1. amorphous HfO2 surface with an OH density of 6.7 nm⁻², reaction O-H* + HfCp(OMe)3 → O-Hf(C5H5)(OMe)2* + MeOH (HfCp(OMe)3 = (cyclopentadienyl)trimethoxohafnium) at a full inhibitor layer of aniline (bound by aniline + OH* → C6H6N* + H2O; 4.2 per nm²), less one molecule per cell,, 10 Pa gas pressure, 1.19 nm² cell: transition-state theory on rev-vdW-DF2//r2SCAN+rVV10 (remark: not checked against measurements; from a constrained structure, not a true saddle; one patch of a glass that a learned potential made; the top may be a constrained point on the way into the layer; with estimated vibrations) log10 of the rate constant from the adsorbed state in s⁻¹ at 250 °C 1.7, decadic logarithm of the reverse reaction rate constant, k in s⁻¹, at 250 °C 6.3, log10 of the probability of reaction per gas-surface collision at 250 °C -9.9
2. clean TiN(100), reaction Co(CO)3(NO) → O* + C3CoNO3*, 1.16 nm² of surface per supercell: optB88-vdW//r2SCAN+rVV10 (remark: not checked against measurements; other bonds change too) ΔE_rxn (separated reactants → adsorbed products, surface annealed) -3.04 eV